Simulation summary

[PBEsol] BiCaIO2 [Cmcm, no. 63], (110) surface plane, 20.9 Å film: electron affinity χ = 2.4 eV
[PBEsol] CrF6MgRb [P312, no. 149], (11-20) surface plane, 5.2 Å film: electron affinity χ = 4.7 eV
[r2SCAN+D3(BJ)] ordered SnS0.5Se1.5 [P-1, no. 2], two-dimensional crystal, 2 layers: electron affinity χ = 5.4 eV
[PBEsol] Bi2Ca3HNa [Immm, no. 71], (100) surface plane, 9.2 Å film: electron affinity χ = 2.7 eV
[LDA] AlInS3 [C2/m, no. 12], two-dimensional crystal, 2 layers: electron affinity χ = 5.3 eV
[PBEsol] Ga2SeSi [I-42d, no. 122], (110) surface plane, 10.0 Å film: electron affinity χ = 4.3 eV
[TM] PbSe2 (lead diselenide) [Pa-3, no. 205], (110) surface plane, 10.1 Å film: electron affinity χ = 3.3 eV
[PBEsol] NiTa2O6 (nickel tantalate) [P42/mnm, no. 136], (001) surface plane, 9.0 Å film: electron affinity χ = 6.0 eV
[SG4] Cd2HgSe2Te [Cm, no. 8], (010) surface plane, 8.8 Å film: electron affinity χ = 4.2 eV
[HSE06] O3PdRa2 [Immm, no. 71], (001) surface plane, 20.2 Å film: electron affinity χ = 1.3 eV
[LDA] Br2S2Zr, two-dimensional crystal: electron affinity χ = 4.9 eV
[HSE06] Mo4S8Se2Ti, two-dimensional crystal (remark: doubtful): electron affinity χ = 5.8 eV